Within r²SCAN+SOC, the (100) surface plane of beta-molybdenum monoboride (thickness t = 4.7 Å) is found to have a work function Φ of 4.29 eV. Within PBEsol, the (100) surface plane of SrRh$_{2}$Zn$_{2}$ (I4/mmm, tetragonal) (thickness t = 10.6 Å) is found to have a work function Φ of 4.03 eV. Within HSE06, the (001) surface plane of IrPt (I4$_{1}$/amd, tetragonal) (thickness t = 11.6 Å) is found to have a work function Φ of 5.78 eV. The (001) surface plane of YAl (Cmcm, orthorhombic) (thickness t = 11.0 Å) was studied in LDA, where its work function Φ equals 3.66 eV. Within r2SCAN, the (10-10) surface of Mg3La3PdIn2 (P-62m) (19.8 Å film) is found to have a work function Φ of 2.97 eV. The (001) surface plane of NbCo (Pnma, orthorhombic) (thickness t = 7.5 Å) was studied in PBEsol, where its work function Φ equals 4.15 eV. Within PBEsol, the (110) surface plane of Mo$_{2}$Pd$_{3}$ (I4/mmm, tetragonal) (thickness t = 7.7 Å) is found to have a work function Φ of 4.71 eV. Within r2SCAN, the (101) surface of Y5Ru4Ni (P4/mmm) (13.2 Å film) is found to have a work function Φ of 3.19 eV.